* monoclinic SbSe$_2$ (31$\bar{2}$) surface [C2/m, No. 12]: DFT-r2SCAN surface energy σ 0.23 J/m2